Calculated properties

Compound & System & Functional & Remark & Initial-state O 1s core-level binding energy shift relative to the O average in the defect-free film [eV] & Initial-state contribution to the O 1s binding energy shift, referenced to the same atom with no defect present [eV] \\
\hline
InGaZnO4 in a low-density amorphous state at 5.24 g/cm³ & O atom (bonded to 2 Ga and 1 Zn; 2.91 Å from the defect) at an O vacancy holding one H (charge -1; as H on metal; the missing O was bonded to 2 In and 2 Zn; nearest metals In at 1.7 Å, Zn at 1.8 Å, In at 2.1 Å, Zn at 2.3 Å and Ga at 3.4 Å) & r2SCAN meta-GGA & not checked against measurements; a learned potential made the glass; it may ionize in a larger cell; metals trap two of the electrons, and in HSE06 such forms are almost never as stable as charge +1; without the cell's charged background, about 0.2 eV higher per unit of positive charge; with the core hole its sign may differ & -0.85 & -0.24 \\